PBEsol ΔSCF on r2SCAN+rVV10 geometries gives a C atom (bonded to 3 H and C, and to Al of the surface) of intact adsorbed GaEt3 on clean (0001)-oriented α-Al₂O₃ surface (at a coverage of 0.73/nm²) (remark: not checked against measurements; at best metastable, as a reacted form is lower) a C 1s CLS (zero at C attached to 3 H and C in gas-phase Et3Ga) of 0.42 eV. BEEF-vdW on rescaled rev-vdW-DF2 geometries gives Ni in place of one Si atom 1.5 Å below the Si-terminated CoSi2(111) surface (remark: the same calculation in rev-vdW-DF2 missed its lab check on pure metals; the thin clean slab is slightly more stable with its upper planes slid) an energy of substituting an atom from ferromagnetic solid nickel for silicon, with the removed atom going to solid silicon of 0.79 eV and a ΔE_seg (this site minus the equivalent site at 6.1 Å depth) of 0.13 eV. hybrid DFT (HSE06) predicts that F at an interstitial site in monoclinic HfO₂ in P2₁/c (spin state with total moment 2 μB for defect charge +1 and 1 μB for defect charge 0, metastable form of the defect at charge +1) (remark: the same atoms are lower as another defect; the host also self-traps holes; from an extrapolated curve; such barriers missed their lab check, and real ones can be far lower) has a classical hole capture barrier at charge 0 from the configuration coordinate diagram of 0.12 eV and a ΔEb for h⁺ capture (Marcus), initial charge state 0 of 0.14 eV. ωB97X-D3(BJ) predicts that gaseous MoH(SiH3O)F4 has a dipole moment of 1.31 D. hybrid DFT (HSE06) gives a complex of an O monovacancy and a Sr monovacancy in tetragonal TiSrO₃ (charge +1, spin 1/2, on the O site with 4 Sr and 2 Ti at a mean 2.49 Å, about C1 symmetry, nucleus: O with 2 Ti at 1.86 to 1.95 Å and 3 Sr at 2.76 to 2.84 Å, 2.68 Å from the atom with the most spin) (remark: this charge is never the stable one; some of the distortion may be the host's own) an isotropic ¹⁷O HFCC of -1.75 MHz, a ¹⁷O dipolar hyperfine coupling T (A∥ = a_iso + 2T) of -2.56 MHz, a ¹⁷O quadrupolar coupling constant CQ of -0.97 MHz, a η of 0.57, a local spin population from Voronoi analysis of 0.011 electrons and a p contribution to the site's PAW-sphere spin magnetisation of 0.012 electrons. rev-vdW-DF2 gives single Cu atom on freestanding 1H-NbS₂ monolayer with an S divacancy formed by removing the top and bottom S atoms of one column (remark: the same calculation in r2SCAN+rVV10 missed its lab check) an E_ads at the most favorable site, referenced to the isolated atom, positive for binding of 3.51 eV, a ΔETS for atom permeation, referenced to the gas-phase atom of -2.28 eV, an energy at the most stable site relative to bulk Cu of 0.09 eV, a ΔETS for passing through the sheet (ref. bulk Cu) of 1.31 eV, a most favourable site energy, adatom on the perfect sheet taken as zero of -0.20 eV and a relative energy of the pass-through transition state (zero: adatom on pristine sheet) of 1.02 eV. r2SCAN+rVV10 gives benzene adsorbed on Co(0001), with a full layer of H in fcc hollows (molecularly adsorbed at 1.19 per nm²) (remark: not checked against measurements) an electronic adsorption energy ΔE_ads, exothermic negative of -0.52 eV. HSE06 (relaxed in HSE06) gives the O-site Cl dopant in amorphous InGaZnO (In/Ga/Zn = 3/1/1) (relative to half a molecule each of Cl₂ and O₂, electron chemical potential at the CBM, O site originally bonded to In at 2.06, 2.06 and 2.17 Å) (remark: a learned potential made the glass; not checked against measurements; one site in one model) a formation energy at charge +1 of 0.94 eV. transition-state theory on CCSD(T)//PBE0-D3(BJ) predicts that the gas-phase reaction Cu(NEtMe) → CuH + MeN=CHMe (remark: not checked against measurements) has a decadic logarithm of k∞ in s⁻¹ at a temperature of 200 °C of -1.1, a decadic logarithm of k∞ in s⁻¹ at a temperature of 300 °C of 1.4 and a decadic logarithm of k∞ in s⁻¹ at a temperature of 400 °C of 3.2. r2SCAN+rVV10 predicts that a shorted capacitor of polar (Pca21) ZrO2 (001) between LaO-ended LaNiO3(001) electrodes (8 cation planes thick, cubic perovskite LaNiO3 strained to fit the film, abrupt single-domain model, polarization counted from cubic fluorite) (remark: not checked against measurements; the electrode is strained by up to 5.7%; an electrode reconstructed) has a fraction of the bulk out-of-plane polarization retained at the center of the film of 95 %. DFT (PBEsol) predicts that cerium-doped Hf₀.₅Zr₀.₅O₂ in the polar Pca2_1 phase, Ce on 6.25% of cation sites (Hf₁₅Zr₁₅Ce₂O₆₄ SQS (one configuration), (111) film, in-plane strain 0% biaxial, single domain, long axis labelled 1, polarization axis labelled 3 with its sense taken from the fluorite parent) (remark: not checked against measurements) has an elastic tensor component C44 of 83 GPa, an elastic tensor component C55 of 82 GPa and an elastic tensor component C66 of 119 GPa. DFT (r2SCAN) gives an In atom (bonded to 6 O; 2.66 Å from the defect) at interstitial H (charge +1; as a hydroxyl; nearest metals Ga at 2.4 Å, In at 2.7 Å, Ga at 2.8 Å, In at 2.8 Å and In at 2.8 Å) in non-crystalline In–Ga–Zn oxide with [In]:[Ga]:[Zn] = 4:2:3 (remark: not checked against measurements; a learned potential made the glass; without the cell's charged background, about 0.2 eV higher per unit of positive charge; with the core hole its sign may differ) an initial-state In 1s core-level binding energy shift relative to the In average in the defect-free film of -0.17 eV and an initial-state In 1s core-level binding energy shift relative to the same atom in the defect-free structure of 0.11 eV. a collision-limit estimate on ωB97M-V//PBE0-D3(BJ) gives the gas-phase reaction PEt3 → PEt2 + Et (remark: not checked against measurements) an upper bound on log10(k∞/s⁻¹) at 200 °C of -12.8, an upper bound on log10(k∞/s⁻¹) at 300 °C of -7.1 and an upper bound on log10(k∞/s⁻¹) at 400 °C of -3.0. rev-vdW-DF2//r2SCAN+rVV10 predicts that C2H2 adsorbed on β-Si3N4(0001) with 6.0 NH2 and 6.0 NH per nm² (coverage 0.67 per nm², intact) (remark: not checked against measurements) has an electronic adsorption energy ΔE_ads, exothermic negative of -0.24 eV. DFT (PBEsol) gives rutile TiO2 with 2 Al for Ti and 1 O vacancy in 16 formula units (lowest arrangement found, (100) film at -1% biaxial strain, space group Cm) (remark: not checked against measurements; the rutile cell can't hold a distortion that may lower it) a lowest zone-centre optical mode frequency (47-atom cell, LO–TO splitting neglected) of 28 cm^-1 and a frequency of the hardest optical Γ mode in the 47-atom cell with no LO-TO correction of 890 cm^-1. LAK on r2SCAN geometries gives InGaZnO₄:Zr (R3m, 25% substitution on the Ga site, [Zr] = 3.1×10²¹ cm⁻³) (layered Ga/Zn ordering, periodically repeated neutral impurities, r2SCAN lattice of the pure host crystal, spin-orbit coupling not included) (remark: the same calculation in HSE06 missed its lab check) a shift of the absorption onset to higher energy on filling the rigid bands of the undoped host with as many electrons of 1.960 eV, a rigid-band electron optical effective mass of the undoped host at equal carrier density of 0.646 mₑ and an unscreened plasma energy Ep for an equal density of conduction electrons in the frozen band structure of the undoped crystal of 2.56 eV. rev-vdW-DF2//r2SCAN+rVV10 gives the reaction H2S(g) → SH* + H* (dissociative adsorption) at two bonded surface atoms (bare Si and bare Si) on otherwise H-covered Si(110) (1.25 nm² cell) (remark: r2SCAN+rVV10 missed its lab check on barriers) an activation energy from the adsorbed state of 0.17 eV, a TS energy vs. separated reactants of -0.63 eV and an activation energy of the reverse reaction of 1.91 eV. DFT-LDA predicts that layered hexagonal Al₀.₆₇Sc₀.₃₃N doped with 8.33 cat% Lu, held flat (0 GPa, Al₂₈Sc₁₆Lu₄N₄₈ quasirandom supercell, single configuration) (remark: not checked against measurements) has a relative energy (wurtzite phase = 0) of 32.8 meV per formula unit. r2SCAN + T-matrix and Boltzmann transport gives interstitial F in zinc-blende BP in F-43m (charge +1, no free-carrier scattering, 1e20 defects/cm³) (remark: this method missed its lab check on dopants that give free carriers; rough, as an atom is too loosely held to be harmonic; its structure depends on the supercell's size) a ⟨τph-def⁻¹⟩ at 1.5 THz (IFC perturbation only) of 0.11 ns⁻¹, a ⟨τph-def⁻¹⟩ at 2 THz (IFC perturbation only) of 21 ns⁻¹, a ⟨τph-def⁻¹⟩ at 3 THz (IFC perturbation only) of 3.6 ns⁻¹, a ⟨τph-def⁻¹⟩ at 4 THz (IFC perturbation only) of 4.3 ns⁻¹, a ⟨τph-def⁻¹⟩ at 6 THz (IFC perturbation only) of 33 ns⁻¹ and a ⟨τph-def⁻¹⟩ at 8 THz (IFC perturbation only) of 79 ns⁻¹. ωB97M-V/C-PCM//B3LYP-D4 predicts that the aqueous cleavage of the Ge-Sn bond of GeH3-SnH3 (a cluster model of GeSn) by F⁻ (3 further explicit waters, etchant at 1 mol/L, direct path with no adduct) (remark: this method missed its lab check) has a complexation free energy at 25 °C (reactant complex minus separated reactants) of 44.8 kJ mol⁻¹, a Gibbs energy of the first transition state relative to the separated reactants (Ge-F forms, Ge-O forms and Ge-Sn breaks, 25 °C) of 105.3 kJ/mol, a ΔG(INT) relative to isolated reactants (bond cleaved, new group on central atom, T = 25 °C) of 87.6 kJ mol⁻¹, a relative free energy of the second transition structure (H transfer) at 25 °C, with the sum of the isolated reactants set to zero of 131.4 kJ mol⁻¹ and a Gibbs free energy of the product complex relative to the separated reactants at 25 °C of 78.3 kJ mol⁻¹. r2SCAN+rVV10 predicts that the reaction Mo(NMe2)4 → Mo(NMe2)3* + NMe2* (Mo(NMe2)4 = tetrakis(dimethylamido)molybdenum) at a full inhibitor layer of acetic acid (bound by AcOH → C2H3O* + O* + ½ H2; 3.9 per nm²), less one molecule per cell, on clean (110) surface of molybdenum (surface cell area 1.54 nm²) (remark: not checked against measurements; the adsorbed precursor is ionized, so this holds only at about one per cell) has an activation barrier from the adsorbed state of 0.19 eV. PBEsol on r2SCAN+rVV10 geometries gives a substrate-free ZrO₂ film 8 cation layers thick, cut parallel to the (110) plane of the cubic Fm-3m crystal (with 3 adsorbed H₂O per face in a 36 Å² surface unit cell) (remark: not checked against measurements; the film left that phase as it relaxed, and what it became depends on the search) a slab energy in excess of the bulk crystal and free H₂O at 0 K, divided by the total area of both surfaces of -0.510 J m-2 and a formation energy relative to monoclinic P21/c bulk and gas-phase H₂O at 0 K of -1.8 meV per cation. DFT-LDA gives tetragonal (P42/nmc) HfO2 with Sn on 6.25% of the cation sites and uncompensated vacancies on 3.12% of the O sites (stress-free, one quasi-random Hf30Sn2O62 cell) (remark: not checked against measurements) a pseudocubic lattice parameter, shortest axis of 5.015 Å, an intermediate pseudocubic lattice constant of 5.020 Å and a longest cell edge in the pseudocubic setting of 5.121 Å. HSE06 ΔSCF on r2SCAN+rVV10 geometries gives an N atom (in C8H19N2OW; bonded to C and W; one of 2 alike) of the adsorbed product of the step O-W(NtBu)2(NMe2)* + H2O → O-W(NtBu)2(OH)* + HNMe2 (earlier: W(NtBu)2(NMe2)2 binds at O-H and loses NMe2 as HNMe2) on α-cristobalite SiO2(101) with 4.9 single silanols per nm² (coverage 0.61 per nm²) (remark: not checked against measurements; the product may have lower forms) a core-level N 1s binding-energy shift (relative to N bonded to C and W in gaseous W(NtBu)2(NMe2)2) of 0.66 eV.